| Formula | Symmetry | Theory | Static dielectric constant |
|---|---|---|---|
| indium dibromide (InBr2) | Pnna, #52 | r2SCAN and r2SCAN+rVV10 | 12.8 |
| Mo2ScCaO8 | I-4, #82 | r2SCAN+U and HSE06 | 19.5 |
| Fe2CsSe3 | Cmcm, #63 | r2SCAN+rVV10 and HSE06 | 8.4 |
| TiMgTeO6 | P-31c, #163 | r²SCAN | 16.2 |
| BiSbTe3 | P21/m, #11 | r2SCAN and r2SCAN+rVV10 | 71.8 |
| ZrMnS3 | P21/m, #11 | r2SCAN and PBEsol+U | 20.4 |
| W4Gd2O15 | P21/c, #14 | r2SCAN and HSE06 | 8.1 |
| Sr2Pt3O8 | R-3m | r²SCAN | 8.8 |